DFT results

MnGa2 (P4/mmm)
functional: the learned potential PET-OMATPES, at its own relaxed structure and not DFT's
mean atomic volume of the MLFF-optimized structure: 15.16 Å3/atom
formation energy from a machine learning potential at its own optimized geometries: -0.203 eV/atom
MLIP energy above competing phases (MLIP-relaxed structures): 10 meV atom⁻¹

Ag2Sr2O3 (Imm2)
functional: the learned potential PET-MAD, at its own relaxed structure and not DFT's
mean atomic volume of the MLFF-optimized structure: 18.25 Å3/atom
formation energy from a machine learning potential at its own optimized geometries: -1.640 eV/atom
MLIP energy above competing phases (MLIP-relaxed structures): 180 meV atom⁻¹

ScSe2 (P2_1/c)
functional: the learned potential PET-MAD, at its own relaxed structure and not DFT's
mean atomic volume of the MLFF-optimized structure: 20.51 Å3/atom
formation energy from a machine learning potential at its own optimized geometries: -1.463 eV/atom
MLIP energy above competing phases (MLIP-relaxed structures): 186 meV atom⁻¹

CoN4Sc2V (Pc)
functional: the learned potential PET-OMATPES, at its own relaxed structure and not DFT's
mean atomic volume of the MLFF-optimized structure: 11.90 Å3/atom
formation energy from a machine learning potential at its own optimized geometries: -1.253 eV/atom
MLIP energy above competing phases (MLIP-relaxed structures): 158 meV atom⁻¹

hexagonal N3W2
functional: the learned potential PET-MAD, at its own relaxed structure and not DFT's
mean atomic volume of the MLFF-optimized structure: 11.85 Å3/atom
formation energy from a machine learning potential at its own optimized geometries: -0.186 eV/atom
MLIP energy above competing phases (MLIP-relaxed structures): 303 meV atom⁻¹

BiCo5Ti (P-3)
functional: the learned potential PET-OMATPES, at its own relaxed structure and not DFT's
mean atomic volume of the MLFF-optimized structure: 14.44 Å3/atom
formation energy from a machine learning potential at its own optimized geometries: -0.059 eV/atom
MLIP energy above competing phases (MLIP-relaxed structures): 62 meV atom⁻¹

P2ScW (Pnma)
functional: the learned potential PET-MAD, at its own relaxed structure and not DFT's
mean atomic volume of the MLFF-optimized structure: 16.76 Å3/atom
formation energy from a machine learning potential at its own optimized geometries: -0.817 eV/atom
MLIP energy above competing phases (MLIP-relaxed structures): 239 meV atom⁻¹

Ni3Te4 (P-3m1)
functional: the learned potential PET-OMATPES, at its own relaxed structure and not DFT's
mean atomic volume of the MLFF-optimized structure: 23.32 Å3/atom
formation energy from a machine learning potential at its own optimized geometries: -0.199 eV/atom
MLIP energy above competing phases (MLIP-relaxed structures): 27 meV atom⁻¹